Calculations on Mg₄MnCd₃S₄Te₄ (space group Cm, no. 8) with TASK yield a largest local spin magnetic moment μ_spin of 4.544 μ_B. With hybrid DFT (HSE06), we obtain for RbKMoCl4Br2 (space group C2) (+2.4% uniaxial strain along [001], other dimensions held) a largest local spin magnetic moment μ_spin of 1.531 μ_B. With DFT (PBEsol), we obtain for VSn4 (space group I-42m) a density of states within about 0.4 eV of the Fermi energy of 0.622 states/eV per atom. Calculations on Nb₂WGe₂ (space group P4/mbm, no. 127) with DFT (PBEsol) yield a lowest optical-branch frequency at the BZ center (negative for an imaginary mode) of 79.97 cm⁻¹. With HSE06+D3(BJ), we obtain for HoSCl (space group Pmmn, no. 59) (+1.5% strain along [001], no Poisson relaxation) a largest local spin magnetic moment μ_spin of 3.939 μ_B. With MACE-MPA-0 (machine-learned potential), we obtain for ordered Ba₀.₅Ca₁.₅Rh₃Cu (space group R3m, no. 160) (-3.6% strain along [0001], no Poisson relaxation) a total energy per atom referenced to zero strain of 12.22 meV atom⁻¹ and a uniaxial normal stress (compression negative) of -6.053 GPa. With DFT (PBEsol), we obtain for Ti2InSi (space group P4/mmm) (on the lattice of Ti2InGa) a density of states within about 0.2 eV of the Fermi energy of 0.611 states/eV per atom, a mean Fermi speed of 3.244 10⁵ m/s, an isotropic shear modulus μ (Hill approximation) of 39.30 GPa, a Young's modulus E in the Hill approximation of 104.9 GPa, an elastic tensor component C11 of 200.6 GPa and an elastic tensor component C12 of 55.82 GPa. With rVV10, we obtain for C₄H₂₀Cl₆Ir₂O₆ (space group P1̄, no. 2) (ε_biax = -1.6% in the (001) plane) (remark: doubtful) a harmonic average of the effective mass of holes over crystal directions of 9.269 m_e.